Computed values

MgSO4 (space group Cmcm, no. 63), neutral point defect Mg_S, 36-atom cell by r2SCAN (remark: doubtful: the run may have ended in a false, metastable or unconverged electronic or spin state) => net spin moment of the cell 4 μB
W2SSe3 (space group P-6m2), I substituting for Se (site 3 of 3), 1 in 18 by LDA (remark: doubtful) => net spin moment of the cell 0.004 μB, largest spin moment on one atom 0.000 μB
rorisite (CaFCl) (space group P4/nmm), Rb substituting for Ca, 1 in 8 by PBEsol => net spin moment of the cell 0.999 μB, largest spin moment on one atom 0.169 μB
SnSi5C6 (space group P3m1, no. 156), point defect N_C (site 6 of 6), 16.7% N by r2SCAN => net spin moment of the cell 1 μB, largest spin moment on one atom 0.181 μB
rutile-type SiO2, neutral point defect V_Si, 24-atom cell by BLYP (remark: doubtful: the moment doesn't fit the electron count, so bands are partly filled on this k-mesh) => net spin moment of the cell 3.518 μB, largest spin moment on one atom 0.507 μB
SrHfMoO6 (space group F-43m, no. 216), neutral point defect V_Sr, 36-atom cell by PBE (remark: doubtful) => net spin moment of the cell 1.998 μB
ordered ZnSe0.5Te0.5 (space group R3m, no. 160), point defect Bi_Se, 25% Bi by PBE (remark: doubtful) => net spin moment of the cell 0.250 μB, largest spin moment on one atom 0.067 μB
ordered Hf0.75Zr0.25O2 (space group P-4m2, no. 115), point defect Bi_Hf (site 1 of 2), 8.33% Bi by PBEsol => net spin moment of the cell 1 μB, largest spin moment on one atom 0.184 μB
2H-MoS2 (space group P63/mmc, no. 194), point defect Fe_Mo, 1 in 8 by PBE+D3(BJ) => net spin moment of the cell 2.007 μB, largest spin moment on one atom 1.754 μB
monteponite (CdO), point defect N_O, 1 in 16 by PBE (remark: doubtful: the moment doesn't fit the electron count, so bands are partly filled on this k-mesh) => net spin moment of the cell 0.859 μB, largest spin moment on one atom 0.259 μB
ordered Mg0.5Zn0.5O (space group C2/m, no. 12), neutral point defect V_Mg, 48-atom cell by PBEsol (remark: doubtful: the moment doesn't fit the electron count, so bands are partly filled on this k-mesh) => net spin moment of the cell 0.839 μB, largest spin moment on one atom 0.079 μB
Al4BAs5 (space group Cm), neutral As vacancy (site 3 of 5), 30-atom cell by HSE06 (remark: doubtful) => net spin moment of the cell 0.500 μB, largest spin moment on one atom 0.031 μB
LiGaS2 (space group P3m1, no. 156), neutral point defect Li_Ga, 36-atom cell by PBEsol (remark: doubtful: the moment doesn't fit the electron count, so bands are partly filled on this k-mesh) => net spin moment of the cell 0.502 μB, largest spin moment on one atom 0.190 μB
Ge2SiN4 (space group I-42d, no. 122), point defect Al_Ge, 1 in 8 by MS2 => net spin moment of the cell 1 μB, largest spin moment on one atom 0.073 μB
InPS4 (space group C2, no. 5), point defect As_S (site 1 of 2), under +0.75% of biaxial strain in the (100) plane, 5% As by PBEsol => net spin moment of the cell 1 μB, largest spin moment on one atom 0.276 μB
ordered Sn0.2Si0.8C (space group P3m1, no. 156), neutral point defect V_C (site 3 of 5), 30-atom cell by PBE+D3 => net spin moment of the cell 0.000 μB, largest spin moment on one atom 0.000 μB